r²SCAN run on zinc monoselenide (ZnSe) (R3m), +1% (0001) biaxial strain finished: computed smallest direct gap = 1.822 eV [measured: unstrained ZnSe (cubic, F-43m): band gap 2.6 eV]
r2SCAN-L run on Ag2InGaTeSe3 (P1) finished: volume = 28.2 Å³ per atom
HSE06 run on HgGa2Se2 (R-3m) (remark: doubtful: it relaxed to a cell whose proportions differ from the given one's by over 8%) finished: computed band gap = 2.25 eV
r²SCAN run on Zr2Co2Ag (Immm), at the lattice parameters of Zr2Co2Cu finished: mean distance to the nearest neighbour = 2.402 Å, mean distance from the Ag site to its 4 nearest neighbours = 2.498 Å
PBEsol run on cubic calcium zirconium hexafluoride (Fm-3m), +2.4% (001) biaxial strain finished: energy relative to the unstrained cell = 10.12 meV/atom, mean in-plane stress, positive in tension = 3.224 GPa
PBEsol run on Ga7NP3Bi3 (R3m) finished: formation energy = 0.03 eV per atom
PET-MAD-S 1.6+D3(BJ) (machine-learned potential) run on Mg2Cd2HgSeTe4 (Cm), -3% (010) biaxial strain, out-of-plane dimension fixed finished: lowest optical phonon at the zone centre (negative if imaginary) = 20.28 cm⁻¹
PET-MAD-S 1.6 (machine-learned potential) run on Zr6C (P-31m) finished: formation energy = -0.26 eV per atom
PBEsol run on LaAg3Zn2 (P6/mmm) finished: computed band gap = 0.00 eV
HSE06 run on FrAgF5 (C2/m), +1% (010) biaxial strain finished: computed band gap = 0.00 eV
PET-MAD-S 1.6 (machine-learned potential) run on SrZn3Si (I4mm) finished: volume = 19.1 Å³ per atom
HSE06 run on ZrNbN2 (P4/mmm), [110]–[001] shear strain: +3.38% finished: lowest optical phonon at the zone centre (negative if imaginary) = 136.9 cm⁻¹
MVS run on Mg2ZnO3 (C2/c) finished: computed smallest direct gap = 4.079 eV
HSE06 run on VWO2 (R-3m) finished: volume = 10.4 Å³ per atom
r²SCAN run on FeCu2Ga4 (I4/mmm), -1% biaxial strain in the (100) plane (remark: without LO-TO splitting) finished: highest zone-center phonon frequency = 305 cm⁻¹
HSE06 run on InGeSb (Cm) finished: computed band gap = 0.00 eV